Computed values

With LDA, we obtain for AgCu3O2 (No. 64) a volume of 13 Å^3/atom.
Calculations on a neutral Pd vacancy in Ti2IrPdSi4 (Pm) (32-atom cell) with GGA-PBE yield an average DOS within approximately ±0.4 eV of the Fermi level of 0.530 states/eV per atom.